Simulation summary

When an In atom (bonded to 5 O; 3.97 Å from the defect) at an O vacancy holding one H (charge -1; as H on metal; the missing O was bonded to 1 In and 2 Zn; nearest metals Zn at 1.2 Å, In at 1.9 Å, Zn at 2.1 Å, Ga at 3.1 Å and Zn at 3.7 Å) in InGaZnO₄ (amorphous, low density, 5.53 g/cm³) is calculated with r²SCAN (remark: such values missed their lab check, which had only other elements; a learned potential made the glass; metals trap two of the electrons, and in HSE06 such forms are almost never as stable as charge +1; includes a lasting rearrangement of the glass), the ¹¹⁵In nuclear quadrupole coupling constant (C_Q) is -146 MHz and the quadrupole asymmetry parameter η is 0.29.